With BEEF-vdW, we obtain for the point defect Bi_{Sb} in Ag2GeSbS4 (Pmn21) (1 in every 4 substituted) an electronic density of states near the Fermi level (within about 0.4 eV) of 0.134 states/eV per atom.
Calculations on In substituting for Si (site 1 of 5) in VCo2NiSi5 (P3m1) (1 in 20) with r²SCAN+rVV10 yield an electronic density of states near the Fermi level (within about 0.4 eV) of 0.292 states/eV per atom.
With DFT-PBEsol, we obtain for the point defect V_{Pd}[0] (14-fold site) in Pd3Au2In2 intermetallic (R-3m) (supercell size: 28 atoms) an electronic density of states near the Fermi level (within about 0.4 eV) of 0.350 states/eV per atom.
Calculations on Fe5Si3 (I4/mcm) with DFT (r2SCAN) yield an electronic density of states near the Fermi level (within about 0.4 eV) of 0.517 states/eV per atom, a spin polarisation of the electronic states near the Fermi level of -53.61 % and a largest on-site spin moment of 2.205 Bohr magnetons. Measurements on Fe5Si3 (Mn5Si3 type, P63/mcm) find an ordered moment of 1.05 μB (for Fe, one of two inequivalent Fe sites).
Calculations on a neutral Pd vacancy in MgLa2Pd2 (P4/mbm) (30-atom cell) with r²SCAN+D3(BJ)-ATM yield an electronic density of states near the Fermi level (within about 0.4 eV) of 0.696 states/eV per atom.
With DFT-PBEsol, we obtain for the point defect Zn_{Cu} (11-fold site) in barium copper phosphide (BaCu8P4) (P-1) (1 in every 16 substituted) an electronic density of states near the Fermi level (within about 0.4 eV) of 0.277 states/eV per atom.
Calculations on the point defect Ge_{Al} in La5Pd2Al intermetallic (Fmmm) (1 in every 4 substituted) with HSE12s yield an electronic density of states near the Fermi level (within about 0.4 eV) of 0.944 states/eV per atom.
Calculations on the point defect V_{Ga}[0] in Pt2AgGa intermetallic (P4/mmm) (supercell size: 32 atoms) with DFT (r2SCAN) yield an electronic density of states near the Fermi level (within about 0.4 eV) of 0.270 states/eV per atom.
Calculations on SrGa2Al intermetallic (Pnma) with hybrid DFT (HSE06) yield an electronic density of states near the Fermi level (within about 0.4 eV) of 0.222 states/eV per atom.
With DFT (r2SCAN), we obtain for the point defect V_{Mg}[0] (next to 4 In and 4 Mg) in Ca3Mg3In8 intermetallic (C2/m) (supercell size: 28 atoms) an electronic density of states near the Fermi level (within about 0.4 eV) of 0.337 states/eV per atom.
With DFT (LDA), we obtain for CoCuAl2 intermetallic (Cmme) an electronic density of states near the Fermi level (within about 0.4 eV) of 0.154 states/eV per atom.
Calculations on MoCuAl2 intermetallic (Cmmm) with DFT (r2SCAN) yield an electronic density of states near the Fermi level (within about 0.4 eV) of 0.366 states/eV per atom.
Calculations on tantalum niobium carbide (TaNb7C4) (P-1) (distant pair) with r²SCAN+SOC yield an electronic density of states near the Fermi level (within about 0.4 eV) of 0.344 states/eV per atom.
With WC, we obtain for LaSnBi2 intermetallic (P4/mmm) an electronic density of states near the Fermi level (within about 0.4 eV) of 0.624 states/eV per atom.
Calculations on SrRhGeSi2 (I4mm) with DFT-PBEsol yield an electronic density of states near the Fermi level (within about 0.4 eV) of 0.372 states/eV per atom.
With SCAN, we obtain for Ta (Im-3m) an electronic density of states near the Fermi level (within about 0.4 eV) of 1.306 states/eV per atom.